Calculations on chalcopyrite AgInS2 (I-42d) with HSE06 hybrid DFT yield a min[E_CB2(k) − E_CB1(k)] for k near the CBM (HSE06, up to 5 eV) of 2.25 eV.